Calculated properties

At the LAK on r2SCAN geometries level, an O atom (bonded to 1 In, 1 Ga and 1 Zn at 1.84 to 2.05 Å) in amorphous InGaZnO4 of low density (5.24 g/cm³) (defect-free, quenched sample 3) (remark: such values missed their lab check; a learned potential made the glass; the sign means little, as η is near 1) shows an oxygen-17 quadrupolar coupling C_Q of -4.43 MHz.